Simulation summary

RbPbF3 (space group R3c); HSE06 with spin-orbit coupling; fraction of the CBM spin texture along a single axis (HSE06): 50 %; conduction-band-edge spin splitting calculated with HSE06: 385 meV; E_g (HSE06+SOC): 4.61 eV; HSE06 share of the spin texture along one axis near the VBM: 50 %; HSE06 spin splitting at the valence band maximum: 25 meV; HSE06 k-linear spin-splitting coefficient at the VBM: 0.31 eV Å
Rb2BaSnTe4 (space group P21/c, #14), temperature: 300; r²SCAN+rVV10; maximum directional lattice thermal conductivity at 300 K from the Boltzmann transport equation with r2SCAN: 0.30 W/m-K; isotopically pure average lattice thermal conductivity at 300 K (r2SCAN, BTE): 0.27 W/m-K; relative weight of four-phonon processes in the scattering of heat-conducting phonons at 300 K (r2SCAN Boltzmann transport): 18.7 %; thermal-conductivity-weighted median phonon mean free path at 300 K from r2SCAN BTE calculations: 6.7 nm; lattice thermal conductivity κ_a at 300 K from r2SCAN BTE calculations: 0.30 W/m-K; lattice thermal cond. κ_latt ∥ b (T = 300 K, r2SCAN, Boltzmann eq.): 0.24 W/m-K
ZrW2N4 (space group Pbcn); DFT-HSE06; calculated minimum vertical gap between the valence and conduction bands: 1.57 eV
AgAs2 (space group C2/m, #12); DFT-HSE06; theoretical density: 6.05 g/cm^3; energy above the lowest-energy combination of other phases: 119 meV/atom
Cu2Ta3NbO11 (space group P21, #4); r²SCAN+U; atomic volume: 12.3 Å³ per atom
Sr2AgO3 (space group Cmcm, #63); r²SCAN+rVV10; net magnetic moment μ: 0.00 μB/atom
TaNbO3F3 (space group R3m), start: r²SCAN; G₀W₀@r²SCAN; quasiparticle renormalization factor Z at E_F from G₀W₀ on top of r²SCAN: 0.55; G0W0 band narrowing at the Fermi level (r2SCAN starting point): 9 %; G0W0 occupied bandwidth (r2SCAN starting point): 0.43 eV
(20-21) AlZr3N2 surface (space group P63/mmc, #194); DFT-r2SCAN; surface energy γ: 1.78 J/m2